hexagonal Co2 Mo2 Si2 Zr3 in P-6m2, hexagonal by DFT (r2SCAN) (remark: the magnetic order is undecided) => magnetic moment per atom 0.40 μB/atom
hexagonal Hf1 Zn2 in P6_3/mmc, hexagonal by DFT (r2SCAN) => magnetic moment per atom 0.00 μB/atom
IrV2O6 in P321 by DFT (r2SCAN) => magnetic moment per atom 0.11 μB/atom
monoclinic Ag2 Co1 Ge2 Te5 in Pc, monoclinic by r2SCAN+rVV10 (remark: the magnetic order is undecided) => magnetic moment per atom 0.10 μB/atom
PdPt7 in Fm-3m by DFT (r2SCAN) (remark: the magnetic order is undecided) => magnetic moment per atom 0.20 μB/atom
orthorhombic Ba2 Ge18 Ir18 K3 Na3 Sr4 in Cmm2, orthorhombic by DFT (r2SCAN) => magnetic moment per atom 0.00 μB/atom
monoclinic Ge3 Se4 in C2/m, monoclinic by r2SCAN+rVV10 => magnetic moment per atom 0.00 μB/atom
BiScSe3 in Pnma by r2SCAN+rVV10 => magnetic moment per atom 0.00 μB/atom
As in Cmce by r2SCAN+rVV10 => magnetic moment per atom 0.00 μB/atom
monoclinic Al1 N2 O6 P3 in C2, monoclinic by r2SCAN+rVV10 => magnetic moment per atom 0.00 μB/atom
trigonal N5 Ta1 W2 in P31m, trigonal by DFT (r2SCAN) => magnetic moment per atom 0.00 μB/atom
tetragonal Al6 Fe2 Li1 Pd3 in P4mm, tetragonal by DFT (r2SCAN) => magnetic moment per atom 0.00 μB/atom